First-principles data

| Compound | Space group | Case | Method | Remark | Formation energy [eV] |
|---|---|---|---|---|---|
| trigonal YScAlN3 | #156 | neutral missing Sc atom (site 1 of 2), 48-atom cell, from the pure elements | SevenNet-l3i5 (machine-learned potential) | - | 7.7 |
| Ca3Mg3In8 | C2/m | neutral Ca vacancy (17-fold site), 28-atom cell, from the pure elements | optB88-vdW | doubtful: it includes the strain energy of another functional's geometry | 1.9 |
| monoclinic Pt4Ni4Ge5Si3 | #8 | neutral Pt antisite on the Ge site (site 1 of 4), 32-atom cell, from the pure elements | mBEEF | doubtful: it includes the strain energy of another functional's geometry | 0.9 |
| trigonal Mo7RuN8 | #156 | neutral missing Mo atom (site 1 of 3), 32-atom cell, from the pure elements | PBEsol | - | 1.4 |
| YSc2Al | P4/mmm | neutral Al-on-Y antisite, 32-atom cell, from the pure elements | r2SCAN+rVV10 | - | -0.2 |
| orthorhombic ordered Sc3.5Ga1.5N | #65 | neutral Ga antisite on the N site, 24-atom cell, from the pure elements | r2SCAN+SOC | doubtful: it includes the strain energy of another functional's geometry | 6.3 |
| rhombohedral AgCuNiSn | #166 | neutral missing Sn atom (next to 6 Cu and 2 Ni), 32-atom cell, from the pure elements | SevenNet-l3i5 (machine-learned potential) | - | 0.3 |
| cubic YCu3O4 | #223 | neutral missing Y atom, 32-atom cell, from the pure elements | r2SCAN | - | 8.0 |